First-principles data

DFT-HSE06 run on CaMg5N2Bi2 [I4/mmm, No. 139] (remark: doubtful: it includes the strain energy of another functional's geometry) finished: energy of mixing from Ca3NBi and Mg3NBi in the Pm-3m structure = 12.89 meV/atom